When Cd2Ge2S3Te (Pmmm) is calculated with GGA-PBEsol, the E_form is -0.3 eV/atom.
We ran r²SCAN on Au4NF (I-4m2) and found that its cell volume per atom is 17 Å3/atom.
When orthorhombic Au1 Pb4 (Ccce) is calculated with r²SCAN, the cell volume per atom is 29 Å3/atom.
When hexagonal As1 Mn1 Ru1 (P-62m) (at 3 GPa) is calculated with LDA, the calculated electronic band gap is 0.0 eV.
When Ge5Sn (I-4m2) (+0.75% uniaxial strain along [001]) is calculated with GGA-PBEsol, the calculated electronic band gap is 0.0 eV.
We ran GGA-PBEsol on Al2PAs (R3m) (+1.5% uniaxial strain along [0001]) and found that its lowest zone-center optical phonon frequency (negative if imaginary) is 87.78 cm-1 and its direction-averaged optical dielectric constant is 8.940.
When cubic Co3 Ni1 Si8 (Pm-3m) is calculated with r2SCAN+rVV10 (remark: doubtful), the electronic DOS in a window of about ±0.4 eV centered on the Fermi energy is 0.274 states/eV per atom.
We ran BLYP on hexagonal As1 Ni2 P1 (P-6m2) (+3% biaxial strain in the (0001) plane) and found that its calculated electronic band gap is 0.0 eV.
We ran PBE+D3(BJ) on trigonal I2 Mg1 O6 (P3) (-1.6% biaxial strain in the (0001) plane) and found that its unit-cell parameter a is 5.498 angstrom, its c-axis lattice parameter is 4.806 angstrom, its volumetric mass density is 4.938 g/cm³, its average nearest-neighbour interatomic distance is 1.866 angstrom, its shortest O nearest-neighbour distance is 1.837 angstrom and its first-shell O bond distance (max.) is 2.070 angstrom.
When Mg5Zn3O8 (R3m) (-2.25% biaxial strain in the (0001) plane) is calculated with GGA-PBEsol, the unit-cell parameter a is 2.929 angstrom, the c-axis lattice parameter is 59.27 angstrom, the volumetric mass density is 5.040 g/cm³, the average nearest-neighbour interatomic distance is 2.087 angstrom, the shortest Mg nearest-neighbour distance is 2.073 angstrom and the first-shell Mg bond distance (max.) is 2.088 angstrom.
We ran GGA-PBE on Hf2ZrMoN4 (P3m1) (at 2.5 GPa) and found that its electronic DOS in a window of about ±0.2 eV centered on the Fermi energy is 0.383 states/eV per atom.
When W2IrPt (Pmm2) is calculated with MACE-MPA-0 (machine-learned potential) (remark: without LO-TO splitting), the ω_max(Γ) is 152 cm-1.
When a two-dimensional crystal of Bi2 Te3 is calculated with WC, the calculated smallest direct gap is 1.243 eV.
We ran rVV10 on hexagonal I1 Mo1 P1 (P-6m2) and found that its electronic DOS in a window of about ±0.2 eV centered on the Fermi energy is 0.726 states/eV per atom.
We ran rSCAN on trigonal Ag1 Cl2 Cs1 (P-3m1) (remark: doubtful) and found that its direction-averaged hole mass mh (harmonic mean) is 1.700 m_0.
When tetragonal Se5 Ta1 V1 (I4mm) (on the lattice of TaNbSe5) is calculated with optB86b-vdW, the calculated electronic band gap is 0.0 eV.